r2SCAN on HSE06 geometries predicts that the N_O-N_O complex in hexagonal La2O3 in P-3m1 (charge -1, spin 1/2, on the O site with 6 La at a mean 2.73 Å and the O site with 4 La at a mean 2.39 Å, about Cs symmetry, nucleus: La with 6 O at 2.37 to 2.76 Å and 1 N at 2.75 Å, 2.75 Å from the atom with the most spin) (remark: this charge is never the stable one; the isotropic part lacks core polarization) has a ¹³⁹La isotropic hyperfine coupling constant of -21.1 MHz and an anisotropic ¹³⁹La hyperfine coupling constant b (A∥ = a + 2b) of -2.18 MHz.